Simulation summary

PbBiO(AsO4) (space group C2/m, No. 12) / r2SCAN meta-GGA / calculated band gap: 2.99 eV
BaAu3Ge (space group P4/nmm, No. 129) / r2SCAN meta-GGA (remark: has imaginary modes) / most imaginary phonon frequency: -7 cm-1 / highest phonon frequency: 204 cm-1